Q: What does AM05 give for ordered ZnSe$_{0.5}$Te$_{0.5}$ (R3m, No. 160)?
A: The lowest optical phonon at the zone centre (negative if imaginary) is 39.72 cm⁻¹.

Task: estimate the MACE-MPA-0 (machine-learned potential) result for LiAgBrI (R3m, No. 160).
Answer: lowest optical phonon at the zone centre (negative if imaginary) 17.30 cm⁻¹